Simulation summary

Crystal & Space group & Case & Method & Remark & Result \\
\hline
nitrogen interstitial in the subsurface region of ZrSi$_2$(021) (Si-terminated) & - & axes c < a < b, 1.6 N atoms/nm², most stable site up to 2.58 Å deep & BEEF-vdW on rescaled rev-vdW-DF2 geometries & the same calculation in rev-vdW-DF2 missed its lab check on pure metals; a host atom moved far off its site & N absorption energy E$_{abs}$ referenced to gas-phase NH$_3$ − 3/2 H$_2$ (negative values are exothermic) 0.96 eV; relative energy vs. surface N 1.09 eV \\
alpha-quartz SiO$_2$ & P3$_2$21, No. 154 & Va$_{\mathrm{Si}}$–H$_{\mathrm{i}}$ center, charge +1, spin 1, about C1 symmetry & HSE06 & - & N↑ − N↓ summed over all H atoms 0.00 electrons; N↑ − N↓ summed over all O atoms 2.00 electrons; N↑ − N↓ summed over all Si atoms 0.00 electrons \\
monoclinic HfO2 & P21/c & Si on Hf's site, net spin 1 μB at charge -1 and 0 μB at charge -2 & DD-r²SCAN & - & charge-state transition level (-2/-1) referenced to the VBM 5.67 eV; charge-state transition level (-2/-1) under the CBM 0.91 eV \\
β-Si3N4 & P63/m & C on Si's site next to P on Si's site, in its lowest form at each charge & DD-r²SCAN & not checked against measurements & lowest principal value of the defect elastic dipole, q = -1, Fermi energy at the valence-band maximum (expansion positive) -13.6 eV; P$_2$ (principal elastic dipole components ordered P$_1$ ≤ P$_2$ ≤ P$_3$, positive = expansive), q = -1, E$_F$ = E$_{VBM}$ -13.4 eV; largest principal value of the elastic dipole tensor in charge state -1 with the Fermi level at the VBM (positive for lattice expansion) 0.5 eV \\
non-crystalline InGaZnO$_4$ formed by cooling at 270 kelvin per picosecond & - & H atom (neighbours Ga at 1.51 Å (which has 3 O); nearest O at 2.24 and 2.64 Å) at an O vacancy holding one H (charge -1; as H on metal; the missing O was bonded to 2 In and 1 Ga; nearest metals Zn at 1.7 Å, In at 2.0 Å, In at 2.5 Å, Zn at 3.0 Å and Ga at 3.5 Å) & HSE06 on r²SCAN geometries & such values missed their lab check, which had only other elements; a learned potential made the glass; it may ionize in a larger cell; metals trap two of the electrons, and in HSE06 such forms are almost never as stable as charge +1 & electric quadrupole coupling constant C_Q of the ²H nucleus 0.096 MHz; quadrupolar asymmetry 0.05 \\
substitutional hydrogen on an oxygen site, H_O, in amorphous indium gallium zinc oxide (In:Ga:Zn = 1:1:2) & - & - & HSE06 & a learned potential made the glass; not checked against measurements & standard deviation over sites of the reaction energy per H for filling the vacancy from H$_2$ gas, charge state 0 empty and +1 filled, Fermi level at the CBM 0.35 eV; standard deviation over sites of the reaction energy per H for filling the vacancy from H$_2$ gas, charge state +2 empty and +1 filled, Fermi level at the CBM 0.48 eV \\
the reaction Mo(N(CH3)2)4* → Mo(N(CH3)2)3* + N(CH3)2* on Si-terminated tetragonal MoSi2(112) & - & - & rev-vdW-DF2 & this method puts whole depositions too far uphill & ΔE$_{rxn}$ (species adsorbed separately) -3.85 eV \\
the reaction cyclo[C(CH2CH3)CH2CH2CHCH]* → EtCpH* + H* on Si-terminated CoSi2(111) & - & EtCpH: 1-ethylcyclopentadiene & optB88-vdW//rev-vdW-DF2 & the same calculation in rev-vdW-DF2 missed its lab check & barrier height from the adsorbed reactant to the transition state 0.95 eV \\
La-doped wurtzite GaN with La on 16.7% of cation sites & - & stress-free, one quasi-random Ga40La8N48 cell & r2SCAN & not checked against measurements & unit-cell parameter a 3.322 angstrom; c-axis lattice parameter 5.344 angstrom \\
gaseous FeI & - & name: iron monoiodide & ωB97M-V//ωB97X-D3(BJ) & not checked against measurements; probably a little low, as the bonds to iodine come out too short & vertical detachment energy (VDE) of the anion 1.94 eV \\
clean ruthenium (0001) surface & - & WCl5 adsorbed, 1.01 nm² cell & rev-vdW-DF2//r²SCAN+rVV10 & this method missed its lab check on desorption & non-dissociative adsorption energy (negative if bound) -4.73 eV \\
bixbyite In$_2$O$_3$ & Ia-3, No. 206 & N$_{\mathrm{O}}$–N$_{\mathrm{O}}$ center, charge +3, spin 1/2, about C1 symmetry, nucleus: N with 1 N at 1.18 Å and 2 In at 2.40 to 2.45 Å, part of the defect and with the most spin & PBEsol on HSE06 geometries & - & a$_{iso}$(¹⁴N) 3.04 MHz; ¹⁴N anisotropic hyperfine constant b (A∥ = a + 2b) 21.0 MHz; ¹⁴N NQCC 4.57 MHz; integrated spin magnetization in the atom's Voronoi volume 0.395 electrons \\